{"formula": "InGaZnO4 (amorphous, quench rate = 3 K/ps)", "case": "In atom (with a share of the trapped electrons; neighbours O at 2.17, 2.25, 2.26, 2.26 and 2.63 Å; nearest metal Ga at 2.62 Å; 1.76 Å from the defect) at an O vacancy (charge 0; the missing O was bonded to 2 In and 1 Ga; nearest metals Ga at 1.5 Å, In at 1.8 Å, In at 2.4 Å, Zn at 3.2 Å and Zn at 3.2 Å)", "xc": "LAK ΔSCF on r²SCAN geometries", "remark": "not checked against measurements; a learned potential made the glass", "core-level In 3d binding-energy shift (relative to its element's mean in the defect-free film) [eV]": 0.00}
{"formula": "amorphous HfO2 slab terminated by 6.7 F per nm²", "case": "reaction BuSH → SBu* + H* (by S-H scission; BuSH = butanethiol), 1.19 nm² cell", "xc": "rev-vdW-DF2//r²SCAN+rVV10", "remark": "not checked against measurements; one patch of a glass that a learned potential made; the slab has a lower form", "reaction energy (from the separated reactants to the adsorbed products) [eV]": -0.38}
{"formula": "clean Mo(110)", "case": "C atom (bonded to H, N and C, and to Mo of the surface; one of 2 alike) of intact adsorbed 1,3-dimethylimidazol-2-ylidene, coverage 0.89 per nm²", "xc": "r²SCAN ΔSCF on r²SCAN+rVV10 geometries", "remark": "its lab check passed, but had no case like this", "core-level C 1s binding energy (from the Fermi level, calibrated to one measured line) [eV]": 285.13}
{"formula": "P42/nmc-phase HfO2 whose cation sites are 6.25% Sc and whose O sites are 1.56% vacant, the vacancies compensating the dopant", "case": "clamped to the polar phase's (001) plane at -1% biaxial strain, in its own lowest orientation, one quasi-random Hf30Sc2O63 cell", "xc": "r²SCAN+rVV10", "remark": "not checked against measurements", "shortest edge of the pseudocubic cell [Å]": 4.969, "middle edge of the pseudocubic cell [Å]": 5.065, "longest edge of the pseudocubic cell [Å]": 5.172}